Computed values

When C26H39Cl2N2O4Y (C2, #5) is calculated with r2SCAN+rVV10 shifted to the HSE06 gap, the 589 nm refractive index along an indicatrix axis inclined at 32° to a is 1.61, the index of refraction at 589 nm for light polarized 27° from the c-axis is 1.74 and the index of refraction for b-polarized light (589 nm) is 1.77. We ran r2SCAN shifted to the HSE06 gap on AgTiO(AsO4) (C2/c, #15) and found that its n(589 nm) for E ⊥ bc is 2.06, its index of refraction for b-polarized light (589 nm) is 2.10 and its nc(589 nm) is 2.38. When BaSrMgSbAs (Cmc2_1, #36) is calculated with r2SCAN+rVV10 shifted to the HSE06 gap, the index of refraction along a at a wavelength of 589 nm is 3.30, the index of refraction for b-polarized light (589 nm) is 3.75 and the nc(589 nm) is 3.76. When C6H4B2Cl6N2Se (C2/c, #15) is calculated with r2SCAN+rVV10 shifted to the HSE06 gap, the index of refraction at 589 nm for light polarized 50° from the c-axis is 1.74, the 589 nm refractive index along an indicatrix axis inclined at 13° to a is 2.10 and the index of refraction for b-polarized light (589 nm) is 2.43. When NaCaBiCl6 (P-31c) is calculated with r2SCAN shifted to the HSE06 gap+SOC, the n(E ⊥ c) at 589 nm is 1.97 and the nc(589 nm) is 1.92. We ran r2SCAN+rVV10 shifted to the HSE06 gap on Cs2Mn3Te4 (Ibam, #72) and found that its index of refraction along a at a wavelength of 589 nm is 2.51, its index of refraction for b-polarized light (589 nm) is 2.51 and its nc(589 nm) is 2.43. When TlCuPu2S4 (Cmcm) is calculated with r2SCAN shifted to the HSE06 gap, the index of refraction along a at a wavelength of 589 nm is 3.11, the index of refraction for b-polarized light (589 nm) is 2.68 and the nc(589 nm) is 2.96. We ran r2SCAN shifted to the HSE06 gap on K2ThO3 (C2/m, #12) and found that its index of refraction at 589 nm for light polarized perpendicular to the ab-plane is 1.77, its index of refraction for b-polarized light (589 nm) is 1.82 and its index of refraction along a at a wavelength of 589 nm is 1.82. We ran r2SCAN+rVV10 shifted to the HSE06 gap on Fr2MnVS4 (C2/c, #15) and found that its 589 nm refractive index along an indicatrix axis inclined at 7° to a is 2.10, its refractive index at 589 nm nearly normal to the ab plane is 2.14 and its index of refraction for b-polarized light (589 nm) is 3.03. We ran r2SCAN+rVV10 shifted to the HSE06 gap on Sr2MgTe3 (Pnma, #62) and found that its index of refraction along a at a wavelength of 589 nm is 2.63, its index of refraction for b-polarized light (589 nm) is 2.58 and its nc(589 nm) is 2.63. When Ho2CuB4O10 (P2_1/c, #14) is calculated with r2SCAN shifted to the HSE06 gap, the index of refraction for b-polarized light (589 nm) is 1.78, the 589 nm refractive index along an indicatrix axis inclined at 14° to a is 1.83 and the index of refraction at 589 nm for light polarized 14° from the c-axis is 1.84. We ran r2SCAN shifted to the HSE06 gap+SOC on YBi(PO4)2 (I-4m2) and found that its n(E ⊥ c) at 589 nm is 1.88 and its nc(589 nm) is 1.97. When Na2Pb3PuSe6 (C2/m, #12) is calculated with r2SCAN+rVV10 shifted to the HSE06 gap, the index of refraction at 589 nm for light polarized 48° from the c-axis is 2.93, the index of refraction for b-polarized light (589 nm) is 3.01 and the 589 nm refractive index along an indicatrix axis inclined at 29° to a is 3.08. When Sr4Ta2O9 (P2_1/c, #14) is calculated with r2SCAN shifted to the HSE06 gap, the refractive index at 589 nm nearly normal to the ab plane is 1.96, the 589 nm refractive index along an indicatrix axis inclined at 3° to a is 1.99 and the index of refraction for b-polarized light (589 nm) is 2.00. When ordered Hf0.75Zr0.25O2 (P1, #1) is calculated with r2SCAN shifted to the HSE06 gap, the nc(589 nm) is 2.12, the n(589 nm, E nearly ⊥ ac) is 2.13 and the 589 nm refractive index along an indicatrix axis inclined at 3° to a is 2.17. We ran r2SCAN+rVV10 shifted to the HSE06 gap on Na2Tl3AgCl6 (C2/m, #12) and found that its index of refraction for b-polarized light (589 nm) is 2.01, its index of refraction along a at a wavelength of 589 nm is 2.02 and its index of refraction at 589 nm for light polarized perpendicular to the ab-plane is 2.08. When KNb5O13 (Pbcm, #57) is calculated with r2SCAN shifted to the HSE06 gap, the index of refraction along a at a wavelength of 589 nm is 2.25, the index of refraction for b-polarized light (589 nm) is 2.29 and the nc(589 nm) is 2.24. We ran r2SCAN shifted to the HSE06 gap on Ca3SeO6 (R-3, #148) and found that its n(E ⊥ c) at 589 nm is 1.83 and its nc(589 nm) is 1.81. We ran r2SCAN shifted to the HSE06 gap on AgF (silver fluoride) (P6_3/mmc, #194) and found that its n(E ⊥ c) at 589 nm is 2.02 and its nc(589 nm) is 2.04. In experiments on AgF (phase not stated), the refractive index is 1.73 (long-wavelength limit, n infinity) and the refractive index is 1.73 (extrapolated to infinite wavelength). We ran r2SCAN shifted to the HSE06 gap on Hf2CoIrSb2 (Pm, #6) and found that its index of refraction for b-polarized light (589 nm) is 4.81, its index of refraction at 589 nm for light polarized 4° from the c-axis is 4.81 and its refractive index at 589 nm nearly parallel to a* is 4.83. When K2PbMgO4 (P2/m, #10) is calculated with r2SCAN shifted to the HSE06 gap, the index of refraction at 589 nm for light polarized 30° from the c-axis is 1.91, the index of refraction for b-polarized light (589 nm) is 1.98 and the 589 nm refractive index along an indicatrix axis inclined at 14° to a is 2.08. We ran r2SCAN+rVV10 shifted to the HSE06 gap on Cs2LiScBr6 (R-3m) and found that its n(E ⊥ c) at 589 nm is 1.88 and its nc(589 nm) is 1.89. We ran r2SCAN shifted to the HSE06 gap+SOC on ThOTe (thorium oxytelluride) (P4/nmm, #129) and found that its n(E ⊥ c) at 589 nm is 3.31 and its nc(589 nm) is 2.84. We ran r2SCAN shifted to the HSE06 gap on Cs2S2O3·H2O (C2/m) and found that its refractive index at 589 nm nearly parallel to a* is 1.68, its index of refraction for b-polarized light (589 nm) is 1.70 and its index of refraction at 589 nm for light polarized 3° from the c-axis is 1.77. We ran r2SCAN shifted to the HSE06 gap on AgZn2WO6 (C2/m, #12) and found that its n(589 nm, E nearly ⊥ ac) is 1.77, its index of refraction at 589 nm for light polarized 43° from the c-axis is 1.77 and its 589 nm refractive index along an indicatrix axis inclined at 14° to a is 2.52. We ran r2SCAN+rVV10 shifted to the HSE06 gap on C22H16O2 (Pc) and found that its refractive index at 589 nm nearly normal to the ab plane is 1.72, its index of refraction for b-polarized light (589 nm) is 1.96 and its 589 nm refractive index along an indicatrix axis inclined at 6° to a is 2.26. We ran r2SCAN shifted to the HSE06 gap on Cs2ZrO3 (cesium zirconate) (Cmcm, #63) and found that its index of refraction along a at a wavelength of 589 nm is 1.83, its index of refraction for b-polarized light (589 nm) is 1.88 and its nc(589 nm) is 1.85. We ran r2SCAN shifted to the HSE06 gap on KCuF5 (Imma, #74) and found that its index of refraction along a at a wavelength of 589 nm is 1.96, its index of refraction for b-polarized light (589 nm) is 4.50 and its nc(589 nm) is 1.95. We ran r2SCAN+U shifted to the HSE06 gap on Mn2CrO4 (C2/c) and found that its index of refraction at 589 nm for light polarized perpendicular to the ab-plane is 2.14, its index of refraction for b-polarized light (589 nm) is 2.27 and its index of refraction along a at a wavelength of 589 nm is 2.32. We ran r2SCAN shifted to the HSE06 gap on Li5GaS4 (P2_1/m, #11) and found that its index of refraction for b-polarized light (589 nm) is 2.14, its index of refraction at 589 nm for light polarized 3° from the c-axis is 2.15 and its refractive index at 589 nm nearly parallel to a* is 2.18. We ran r2SCAN+rVV10 shifted to the HSE06 gap on KTaI3Cl3 (R3m) and found that its n(E ⊥ c) at 589 nm is 2.84 and its nc(589 nm) is 2.35. We ran r2SCAN shifted to the HSE06 gap on Pb2CdUO6 (P21/c) and found that its refractive index at 589 nm nearly normal to the ab plane is 2.32, its index of refraction for b-polarized light (589 nm) is 2.36 and its 589 nm refractive index along an indicatrix axis inclined at 7° to a is 2.40.